DFT results

beta-silicon nitride, complex of substitutional B on the Si site and substitutional C on the Si site, charge +1, spin 1, about Cs symmetry, nucleus: N with 3 Si at 1.73 to 1.75 Å, 2.79 Å from the atom with the most spin, mean of 2 alike; hybrid DFT (HSE06); net p spin on the atom (in its PAW sphere): 0.039 electrons
alpha-Al2O3 (R-3c), interstitial H next to interstitial H, charge +1, spin 1/2, about C1 symmetry, nucleus: O with 4 Al at 1.86 to 2.00 Å and 2 H at 1.99 to 2.12 Å, 2.12 Å from the atom with the most spin; hybrid DFT (HSE06) (remark: this charge is never the stable one); net p spin on the atom (in its PAW sphere): 0.042 electrons
hafnon (hafnium orthosilicate), Si-on-Hf antisite, charge +1, spin 1/2, about C1 symmetry, nucleus: O with 1 Si at 1.63 Å and 2 Hf at 2.13 to 2.23 Å, 2.67 Å from the atom with the most spin; hybrid DFT (HSE06) (remark: a lower, rearranged state exists); net p spin on the atom (in its PAW sphere): 0.036 electrons
monoclinic hafnium dioxide, complex of substitutional C on the O site and a H interstitial, charge 0, spin 1/2, on the O site with 3 Hf at a mean 2.08 Å, about C1 symmetry, nucleus: O with 4 Hf at 2.12 to 2.25 Å, 2.62 Å from the atom with the most spin; hybrid DFT (HSE06) (remark: this charge is never the stable one); net p spin on the atom (in its PAW sphere): 0.017 electrons
monoclinic ZrO2 (P21/c), Cu on Zr's site, charge 0, spin 1/2, about C1 symmetry, nucleus: O with 1 Cu at 1.86 Å and 2 Zr at 2.14 to 2.20 Å, 2.77 Å from the atom with the most spin; hybrid DFT (HSE06); net p spin on the atom (in its PAW sphere): 0.024 electrons
low quartz (silicon dioxide), complex of substitutional Ge on the Si site and substitutional P on the Si site, charge 0, spin 1/2, about C1 symmetry, nucleus: O with 1 Si at 1.60 Å and 1 Ge at 1.78 Å, 1.78 Å from the atom with the most spin, the lower in isotropic coupling's size of 2 such; hybrid DFT (HSE06) (remark: this charge is never the stable one); net p spin on the atom (in its PAW sphere): 0.033 electrons
hexagonal La2O3 (P-3m1), C on La's site, charge +3, spin 1, about C1 symmetry, nucleus: O with 5 La at 2.70 to 2.79 Å and 2 O at 2.94 to 2.99 Å, with the most spin; hybrid DFT (HSE06) (remark: a lower, rearranged state exists; not fully relaxed); net p spin on the atom (in its PAW sphere): 0.705 electrons
zincite (zinc(II) oxide), complex of substitutional Cu on the Zn site and a vacant Zn site, charge -1, spin 1, about Cs symmetry, nucleus: O with 1 Cu at 1.93 Å and 3 Zn at 1.96 to 2.00 Å, 1.93 Å from the atom with the most spin; hybrid DFT (HSE06); net p spin on the atom (in its PAW sphere): 0.075 electrons